{"formula": "OH-terminated amorphous SiO2 (4.1 OH nm⁻²)", "case": "MoOCl4 adsorbed on a full inhibitor layer of butylphosphonic acid (bound by BuPO3H2 + OH* → PC4H10O3* + H2O; 3.4 per nm²), 1.45 nm² cell", "xc": "transition-state theory on optB88-vdW//r²SCAN+rVV10", "remark": "not checked against measurements; one patch of a glass that a learned potential made; the slab has a lower form; with estimated vibrations", "Arrhenius activation energy of molecular desorption (400 °C) [eV]": 0.76, "log10 of the rate constant of molecular desorption in s⁻¹ (250 °C)": 9.2, "log10 of the rate constant of molecular desorption in s⁻¹ (400 °C)": 10.9, "log10 of the rate constant of molecular desorption in s⁻¹ (550 °C)": 11.9}
{"formula": "bare Mo(110) surface", "case": "MoO2Cl2 adsorbed on a full inhibitor layer of 1,3-dimethylimidazol-2-ylidene (bound by IMe → C5H7N2* + ½ H2; 2.6 per nm²), 1.54 nm² cell", "xc": "transition-state theory on r²SCAN+rVV10", "remark": "not checked against measurements; the inhibitors move aside, over an unknown barrier; with estimated vibrations", "Arrhenius activation energy of molecular desorption (400 °C) [eV]": 1.68, "log10 of the prefactor of molecular desorption in s⁻¹ (400 °C)": 18.2, "log10 of the rate constant of molecular desorption in s⁻¹ (250 °C)": 1.9, "log10 of the rate constant of molecular desorption in s⁻¹ (400 °C)": 5.6, "log10 of the rate constant of molecular desorption in s⁻¹ (550 °C)": 7.9}